Calculated properties

According to r²SCAN+rVV10, tricarbonyl(trimethylenemethane)ruthenium adsorbed on a full inhibitor layer of trimethoxy(propyl)silane (bound by Si(nPr)(OMe)3 + H* → SiC5H13O2* + CH4O; 2.8 per nm²), less one molecule per cell, on OH-terminated amorphous SiO<sub>2</sub> (4.1 OH nm⁻²) (A = 1.45 nm² per cell) (remark: one patch of a glass that a learned potential made; the slab has a lower form) has a shortest H–O distance between the molecule and the surface (H in the molecule, O in the surface) of 2.30 angstrom, a z(Ru, precursor) − z(top heavy atom, undisturbed layer) of -0.2 angstrom and a sum of the Bader net atomic charges over the adsorbed molecule of -0.01 e.